According to r2SCAN meta-GGA, H(i)^0 in calcium difluoride [Fm-3m] (24-atom supercell) has a maximum host-atom displacement of 0.024 angstrom.
According to GGA-PBE, B(i)^0 in indium metal [R-3m] (27-atom supercell) has a maximum host-atom displacement of 0.088 angstrom.
At the GGA-PBEsol level, Se(i)^0 in Zn6S4SeTe [P3m1] (36-atom supercell) shows a maximum host-atom displacement of 1.512 angstrom.
At the GGA-PBE level, a neutral H interstitial in Mg3ZnO4 [Pm-3m] (32-atom cell) shows a maximum host-atom displacement of 0.308 angstrom.
At the GGA-PBEsol level, H(i)^0 in lead metagermanate [C2/m] (30-atom supercell) shows a maximum host-atom displacement of 0.301 angstrom.
According to GGA-PBE, Li(i)^0 in wurtzite carborundum (36-atom simulation cell, +1.5% equibiaxial strain parallel to (0001)) has a maximum host-atom displacement of 0.104 angstrom.
At the GGA-PBE level, O(i)^0 in SnSiO4 [Cmmm] (24-atom supercell) shows a maximum host-atom displacement of 0.712 angstrom.
According to GGA-PBEsol, Sb(i)^0 in AlGa3As3Sb [Pm] (32-atom supercell) has a maximum host-atom displacement of 1.555 angstrom.